Simulation summary

- silicon-carbon-nitrogen glass (23 at.% Si, 49 at.% C and 28 at.% N, mass density 2.348 g cm⁻³): r2SCAN+rVV10 (remark: a learned potential made the glass; the alloy has partly unmixed) harmonic heat capacity (100 K) 0.186 J/(g K), harmonic heat capacity (150 K) 0.349 J/(g K), harmonic heat capacity (200 K) 0.506 J/(g K), harmonic heat capacity (250 K) 0.647 J/(g K), harmonic heat capacity (300 K) 0.769 J/(g K), harmonic heat capacity (400 K) 0.961 J/(g K)
- Si-Y-O-N glass (cation ratio Si:Y = 63:37, N/(N+O) = 0.11): r²SCAN (remark: a learned potential made the glass) formation energy -3.013 eV/atom